Calculated properties

| Compound | Space group | System | Functional | Calculated gap between the highest occupied and lowest unoccupied levels [eV] |
|---|---|---|---|---|
| Al₄Ga₄As₇Sb | Cm, monoclinic | neutral gallium vacancy defect (site 2 of 4), supercell of 32 atoms | HSE06 hybrid DFT | 0.000 |